First-principles data

| Compound | Symmetry | Case | Functional | Remark | Result |
|---|---|---|---|---|---|
| ZnF2 in its bulk form | P42/mnm | etch reaction ZnF2(s) + DME(g) → ZnF2(DME)(g) (DME = 1,2-dimethoxyethane) | RPBE//r²SCAN+rVV10 | only r2SCAN+rVV10 has a lab check's verdict | overall reaction energy, normalized per atom removed 0.80 eV |
| molybdenum substituted for nickel at the (011) twin boundary in MnP-structured NiSi | - | solute coverage 3.01 atoms/nm² | r2SCAN | - | shortest molybdenum-silicon distance 2.34 Å; shortest molybdenum-nickel distance 2.65 Å; net Bader charge of the Mo solute atom 0.20 e; normal expansion relative to the clean grain boundary 0.13 Å |
| ordered Hf0.5Zr0.5O2 | Pc, no. 7 | N_i center, net spin moment: 1 μB for charge 0, 0 μB for charge -1 | HSE06 | - | mass-weighted atomic displacement between the relaxed 0 and -1 charge states 5.37 amu^½ Å; largest atomic displacement between the 0 and -1 charge states 0.68 Å |
| monoclinic hafnium oxide | - | Cu_i-N_O complex, charge -1, spin 1/2, on the O site with 4 Hf at a mean 2.20 Å, about C1 symmetry, nucleus: Hf with 7 O at 2.07 to 2.29 Å and 1 Cu at 2.68 Å, 2.68 Å from the atom with the most spin | r²SCAN on HSE06 geometries | hardly checked against measurements for such a metal; this charge is never the stable one; the orbital term is left out, and may be large; the isotropic part lacks core polarization | ¹⁷⁷Hf Fermi contact hyperfine interaction 36.7 MHz; ¹⁷⁷Hf dipolar HFC A_dip (A∥ = A_iso + 2A_dip) 7.58 MHz |
| c-indium oxide | - | B_O center, 1×10²⁰ cm⁻³ defects in the +5 charge state, B displaced on relaxation into an interstitial–vacancy-like pair, without phonon–carrier scattering | r²SCAN + T-matrix and Boltzmann transport | this method missed its lab check on dopants that give free carriers | average mass-only phonon-defect scattering rate at 0.5 THz 3.1e-05 ns⁻¹; average mass-only phonon-defect scattering rate at 1 THz 0.00047 ns⁻¹; average mass-only phonon-defect scattering rate at 1.5 THz 0.0023 ns⁻¹; average mass-only phonon-defect scattering rate at 2 THz 0.0070 ns⁻¹; average mass-only phonon-defect scattering rate at 3 THz 0.025 ns⁻¹; average mass-only phonon-defect scattering rate at 4 THz 0.030 ns⁻¹ |
| unmodified GaN (10-10) surface | - | ordered monolayer of the phosphonic acid C2H7O3P (R-PO(OH)2 → RPO3H* + H*, R = ethyl, H* on a surface anion), 2.43 molecules per square nanometre, with 2 in the computational cell | r²SCAN+rVV10 on rev-vdW-DF2 geometries | this kind of calculation missed its lab check; such changes were mostly too negative; protons moved, so the layer isn't quite the equation's product | ΔWF upon coating (vacuum-level offset, band bending not included) 0.57 eV |
| zinc-blende SiGe | F-43m | interstitial Cr, an ordered alloy, charge +1, spin 5/2, about Td symmetry, nucleus: Ge with 4 Si at 2.39 to 2.40 Å, 4.9 Å from the atom with the most spin, mean of 4 alike | DD-PBE0 on HSE06 geometries | - | net spin within the atom's Voronoi cell 0.012 electrons |
| iridium monosilicide | Pnma, no. 62 | P_i center, P on the Si site with the host atom pushed off it, p(P2) = 1 bar, assuming no compound formation | PBEsol on rescaled r²SCAN geometries | not checked against measurements; the lowest interstitial has a host atom off its site, which may take a high barrier to reach; in the undisturbed crystal it would dissolve less, bind to vacancies more strongly and perhaps move faster | log₁₀ solubility of P (P/host atomic ratio) at 100 °C -18.1; log₁₀ solubility of P (P/host atomic ratio) at 400 °C -12.1; log₁₀ solubility of P (P/host atomic ratio) at 800 °C -9.2 |
| tungsten carbide | P-6m2, no. 187 | Fe in solid solution, Δμi ≤ 0 and vacancy E_f ≥ 0 as the only bounds on the rich limits, no limits from other compounds | RPBE on r²SCAN geometries | not checked against measurements | Q_int (equilibrium, W-rich, from the most stable site) 6.81 eV; Q_int (equilibrium, C-rich, from the most stable site) 7.22 eV |
| H on hfac-precovered Ru(0001) (1.9 hfac nm⁻²) | - | 1.59 nm² cell, hfac: hexafluoroacetylacetonate | optB88-vdW//rev-vdW-DF2 | the same calculation in rev-vdW-DF2 missed its lab check on clean surfaces; the clean surface's cell may differ in width | change in adsorption energy relative to the clean surface (positive = weaker binding) -0.04 eV |
| anatase TiO2 (I41/amd) with Cl on 1.56% of the O sites (9.1×10²⁰ cm⁻³) | - | periodic array of neutral dopants, at the undoped r2SCAN lattice, site symmetry m, no spin-orbit coupling | LAK on r²SCAN geometries | not checked against measurements; another form is close in energy, and other methods may prefer it | electron–dopant coupling strength (RMS matrix element × cell volume, Δk = 0.66 Å⁻¹, 0.12 eV from the CB edge) 28 eV Å³ |
| amorphous In-Ga-Zn oxide (In:Ga:Zn = 1:1:2) | - | O atom (neighbours Ga at 1.85 Å (which has 4 O), Ga at 1.87 Å (4 O), Zn at 1.89 Å (4 O); 3.71 Å from the defect) at an O vacancy (charge 0; the missing O was bonded to 2 Ga and 1 Zn; nearest metals Zn at 1.5 Å, Ga at 1.8 Å, Ga at 2.1 Å, Zn at 3.1 Å and Zn at 3.3 Å), 1 eV broadening, energy scale calibrated to ZnO's measured peak | LAK with a full core hole on r²SCAN geometries | such values missed their lab check; a learned potential made the glass; includes a lasting rearrangement of the glass | X-ray absorption onset E_onset at the O K edge (0.25 Mb criterion) 532.65 eV; spectral centroid Ec of the oxygen K-edge absorption in the range 528 to 548 eV 538.92 eV; 1st peak energy in O K-XANES (of 3 peaks) 535.5 eV; hν at the 2nd of 3 O K-edge absorption maxima 537.3 eV; O K-edge XANES peak position (peak 3 of 3) 543.4 eV |
| Ge(111), with one H on each top Ge atom | - | band of the Mo-Cl stretch of Cl bonded to Mo (mixed with the skeletal bend at Mo bonded to Cl, Ge and two O; one mode per cell) at the reacting site after the step Ge-H* + MoO2Cl2 → Ge-MoO2Cl* + HCl, 1.2 nm² cell | PBEsol | the product may have lower forms | bond length averaged over the stretching bonds 2.249 Å |
| a-InGaZnO (In:Ga:Zn = 1:3:2) | - | O atom (neighbours Ga at 1.85 Å (which has 4 O), Ga at 1.88 Å (4 O), Zn at 1.96 Å (4 O); 3.54 Å from the defect) at an O vacancy (charge 0; the missing O was bonded to 1 Ga and 3 Zn; nearest metals Zn at 1.2 Å, Ga at 1.4 Å, Zn at 3.0 Å, Zn at 3.2 Å and Ga at 3.2 Å) | HSE06 on r²SCAN geometries | such values missed their lab check; a learned potential made the glass; includes a lasting rearrangement of the glass | NQCC C_Q for ¹⁷O 5.10 MHz; asymmetry parameter of the nuclear quadrupole interaction 0.24 |
| Fe solute at the Σ5(210)[001] STGB in fcc Cu | - | 1 solute atom per 0.86 nm² | r2SCAN | only its sign was checked against measurements | free-surface minus interface segregation energy per solute atom (Rice-Wang, negative = embrittling), with the solute at its as-cleaved surface site 0.22 eV; Δ(2γ_int), solute left at its as-cleaved site 0.04 J/m² |
| polar Pca2_1 ZrO2(001) slab between the (110) faces of two tungsten electrodes shorted together | - | 8 cation planes thick, bcc W strained to fit the film, abrupt single-domain model, polarization counted from cubic fluorite, with 1 O added for each outermost cation at its top interface, polarized away from the top interface | LDA on r²SCAN+rVV10 geometries | the same calculation in HSE06 missed its lab check | electron barrier Φe at the interface with negative bound polarization charge 1.58 eV; electron barrier height for polarization directed toward the interface 1.61 eV; EF − EV at the interface that the polarisation points away from 2.23 eV; φBp at the interface where P points from the film into the electrode 2.20 eV |
| bilayer of SnSSe (S-Sn-Se from the bottom) on SnSSe (Se-Sn-S from the bottom) in AcB AcB stacking | - | stacking written from the bottom layer up, anion sites capitalized | rev-vdW-DF2 with spin-orbit coupling | not checked against measurements | valence-band maximum (VBM) at Γ vs. vacuum above the slab -6.031 eV; VBM weight on layer 1 from the bottom 50 %; VBM weight on layer 2 from the bottom 50 %; vacuum-aligned CBM at M (top-side vacuum reference) -5.374 eV; CBM weight on layer 1 from the bottom 50 %; CBM weight on layer 2 from the bottom 50 % |
| aqueous conversion of [Hg(SO4)(OH)(H2O)2]⁻ (distorted seesaw, singlet, ligand bound by 1 sulfuryl O) to [Hg(SO4)(OH)(H2O)]⁻ (T-shaped, singlet, ligand bound by 1 sulfuryl O) | - | balanced by liquid water; ligand, in any protonation state: sulfate | r²SCAN-D4/SMD//B3LYP-D4 with no outer waters | not checked against measurements | standard Gibbs energy change at 25 °C -1.3 kJ/mol |
| a-SiC:H (42 at.% H, Si40C44H60) | - | reaction Si-C + HCl → Si-Cl + H-C of one molecule with one Si-C bond, at a 1.89 Å bond chosen for low product energy, attacked Si: 4 C, leaving C: 1 H + 3 Si at 84°, 113° and 116° to the bond | r²SCAN+rVV10 | not checked against measurements; the glass is a bond-switching model | relative energy ΔE of the reactant complex (free gas + empty glass = 0) 0.05 eV |
| dicobalt hexacarbonyl tert-butylacetylene adsorbed on hydroxylated rutile SnO2(110), with 4.7 terminal OH and 4.7 bridging OH per nm² | - | molecular adsorption, coverage 0.78 nm⁻² | ωB97M-V//r²SCAN+rVV10 | not checked against measurements; depends on the slab's thickness | Ead (negative values indicate attraction to the surface) -0.99 eV |
| baddeleyite (zirconia) | - | V_O-Ta_Zr complex, charge 0, spin 1/2, on the O site with 4 Zr at a mean 2.21 Å, about C1 symmetry, nucleus: Zr with 6 O at 2.08 to 2.22 Å, 3.34 Å from the atom with the most spin | HSE06 | hardly checked against measurements for such a metal; the isotropic part is numerically unsure by about 3 MHz; the isotropic part lacks core polarization | a_iso(⁹¹Zr) 14.9 MHz |
| gas-phase protolysis TaH3Cp2 + HBr → TaH3CpBr + CpH | - | - | ωB97M-V//ωB97X-D3(BJ) | this method missed its lab check on transition metals' reaction enthalpies | heat of reaction ΔH at 298 K 68.1 kJ/mol; ΔrG(100 °C, 1 bar) 47.6 kJ/mol; ΔrG(200 °C, 1 bar) 42.3 kJ/mol; ΔrG(300 °C, 1 bar) 37.3 kJ/mol; ΔrG(400 °C, 1 bar) 32.3 kJ/mol |
| amorphous InGaZnO4 with 6.9 OH per nm² | - | band of the Si-H stretch of SiH2 bonded to two O (the higher in wavenumber of 2 such; one mode per cell) at the reacting site after the step O-H* + O-SiH3* → (O)2SiH2* + H2 (earlier: SiH3(NiPr2) binds at O-H and loses NiPr2 as HNiPr2), 1.2 nm² cell | r²SCAN+rVV10 | one small patch, and a learned potential made the glass; the product may have lower forms | bond length averaged over the stretching bonds 1.483 Å; Cartesian interatomic force constant along the bond 16.3 eV/Å² |
| amorphous Ga-Zn oxide (Ga:Zn = 1:5) | - | 78 O atoms, defect-free, quenched sample 3 | r2SCAN | not checked against measurements; a learned potential made the glass | SD over atoms of the O 1s chemical shift (initial state) 0.37 eV; lowest O 1s binding energy relative to the mean over O atoms (initial state) -0.86 eV; maximum ΔEB(O 1s) (initial-state, relative to the atoms' mean) 0.77 eV |